Calculated properties

AsCNb2 MAX phase, point defect N_C, 25% N by AM05 -> DOS near EF (about ±0.4 eV) 0.393 states/eV per atom
face-centered cubic hafnium metal, point defect H_i^{×}, 27-atom cell by LDA (VWN) -> DOS near EF (about ±0.4 eV) 1.368 states/eV per atom
MoNTi in I4_1md, no. 109, point defect Bi_Mo, 25% Bi by DFT-LDA -> DOS near EF (about ±0.4 eV) 0.680 states/eV per atom
NbS3SeSn in Cm, no. 8 by r²SCAN+D3(BJ) -> DOS near EF (about ±0.4 eV) 0.236 states/eV per atom